Relaxed structures from a DFT study of O on N's site next to Si on Al's site in AlN (P63mc)

They can include metastable forms, forms that only their symmetry keeps from distorting, and reference structures, such as a clean host or a free molecule. Many lattices were held, and may come from another functional. Learned potentials proposed many of the starting structures, and made any amorphous part.

A supercell with the defect (79 Al, 79 N, 1 O and 1 Si atoms, charge +1, net moment 1 μB), relaxed in HSE06:
160
Lattice="-12.4285 0 0 6.2142 -5.3817 9.9579 -1.5536 13.4542 0" pbc="T T T"
Al -6.222 1.797 0.011
Al -3.105 1.795 0.005
Al -4.656 4.485 0.001
Al -1.55 4.484 0.002
Al -10.877 9.861 0.004
Al -7.764 9.863 0
Al -9.332 12.556 0.012
Al -6.223 12.561 0.01
N -10.877 -0.906 1.899
N -7.771 -0.911 1.907
N -4.661 -0.898 1.903
N -1.558 -0.903 1.893
N -9.314 1.776 1.895
N -6.212 1.787 1.905
N -3.102 1.795 1.903
N 0.001 1.786 1.897
N -10.859 4.449 1.871
N -7.756 4.478 1.896
N -4.649 4.483 1.901
N -1.542 4.496 1.915
N -9.283 7.177 1.871
N -6.192 7.177 1.89
N -3.084 7.177 1.907
N 0.046 7.151 1.926
N -10.882 9.85 1.916
N -7.763 9.863 1.898
N -4.658 9.871 1.891
N -1.546 9.854 1.907
Al -10.802 6.235 2.401
Al -10.871 0.889 2.485
Al -7.763 0.884 2.492
Al -4.656 0.897 2.493
Al -1.551 0.894 2.486
Al -9.299 3.564 2.481
Al -6.202 3.582 2.489
Al -3.098 3.59 2.491
Al 0.011 3.58 2.47
Al -7.737 6.271 2.478
Al -4.646 6.276 2.483
Al -1.529 6.288 2.482
Al 0 8.947 2.482
Al -9.314 8.961 2.472
Al -6.208 8.967 2.483
Al -3.111 8.973 2.487
Al -10.88 11.651 2.491
Al -7.767 11.655 2.491
Al -4.663 11.661 2.492
Al -1.556 11.658 2.483
O -10.463 6.034 4.181
N -9.334 -1.826 4.394
N -6.216 -1.809 4.391
N -3.109 -1.788 4.39
N -0.006 -1.79 4.385
N -7.754 0.869 4.391
N -4.649 0.897 4.392
N -1.545 0.908 4.386
N 1.56 0.889 4.387
N -9.274 3.531 4.383
N -6.189 3.574 4.388
N -3.078 3.609 4.394
N 0.026 3.614 4.376
N -7.705 6.264 4.381
N -4.641 6.276 4.385
N -1.524 6.355 4.436
N -9.34 8.934 4.377
N -0.061 8.92 4.435
N -6.217 8.965 4.385
N -3.126 8.98 4.391
Al 1.617 4.422 4.949
Al -9.247 7.149 4.949
Al -7.77 -0.918 4.979
Al -4.664 -0.898 4.98
Al -1.558 -0.884 4.976
Al 1.55 -0.902 4.981
Al -9.301 1.759 4.981
Al -6.207 1.782 4.98
Al -3.099 1.802 4.977
Al 0.012 1.797 4.969
Al -7.739 4.466 4.969
Al -4.649 4.483 4.981
Al -1.526 4.493 4.989
Al -6.19 7.174 4.979
Al -3.147 7.206 4.998
Al 1.553 9.842 4.992
Al -7.773 9.853 4.972
Al -4.679 9.878 4.981
Al -1.61 9.9 4.997
Si -0.142 7.266 5.078
N 1.555 4.506 6.837
N -9.345 7.163 6.838
N -6.227 -3.599 6.871
N -3.118 -3.587 6.878
N -0.022 -3.573 6.886
N 3.092 -3.596 6.881
N -7.772 -0.903 6.879
N -4.665 -0.9 6.88
N -1.556 -0.89 6.873
N 1.551 -0.898 6.88
N -6.211 1.789 6.882
N -3.103 1.799 6.878
N 0.009 1.804 6.869
N 3.112 1.791 6.882
N -7.763 4.48 6.872
N -4.661 4.486 6.881
N -1.55 4.499 6.879
N -6.223 7.174 6.88
N -3.13 7.183 6.887
N -0.079 7.221 6.855
Al 1.535 6.287 7.442
Al -6.219 -1.802 7.463
Al -3.107 -1.792 7.463
Al -0.008 -1.777 7.476
Al 3.106 -1.792 7.471
Al -7.763 0.892 7.471
Al -4.656 0.894 7.465
Al -1.546 0.903 7.459
Al 1.558 0.898 7.467
Al -6.212 3.581 7.469
Al -3.109 3.59 7.466
Al 0.005 3.595 7.458
Al 3.112 3.588 7.459
Al -7.775 6.27 7.459
Al -4.68 6.275 7.479
Al -1.609 6.274 7.498
Al -6.223 8.968 7.468
Al -3.125 8.977 7.483
Al -0.026 9.02 7.499
Al 3.098 8.961 7.461
N 1.533 6.288 9.337
N -4.664 -4.489 9.366
N -1.555 -4.489 9.375
N 1.549 -4.482 9.377
N 4.655 -4.493 9.359
N -6.218 -1.802 9.364
N -3.096 -1.802 9.36
N 0.005 -1.794 9.371
N 3.111 -1.796 9.372
N -4.648 0.891 9.372
N -1.538 0.896 9.357
N 1.564 0.897 9.367
N 4.67 0.897 9.377
N -6.214 3.58 9.376
N -3.105 3.594 9.365
N 0.004 3.593 9.355
N 3.103 3.592 9.361
N -7.779 6.275 9.361
N -4.667 6.273 9.377
N -1.559 6.281 9.376
Al -4.654 -0.917 9.933
Al -3.086 1.796 9.934
Al 0.012 1.796 9.948
Al 1.551 4.491 9.949
Al -6.217 -3.596 9.952
Al -3.109 -3.593 9.957
Al -1.549 -0.897 9.954
Al -6.2 1.785 9.956
Al 3.114 1.796 9.955
Al 4.66 4.481 9.955
Al -6.223 7.172 9.956
Al 3.097 7.172 9.951
